1. FeCuSr2O3S (P4/nmm), T = 300 K: r²SCAN median mean free path of heat-carrying phonons 5.1 nm, median v_g (heat carriers) 2.6 km/s, thermal-conductivity-weighted median phonon lifetime 2.6 ps